Crystal	Space group	Theory	Computed direct band gap [eV]
O2 Sn1 Zn1	P4mm, No. 99	r2SCAN+D3(BJ)	2.035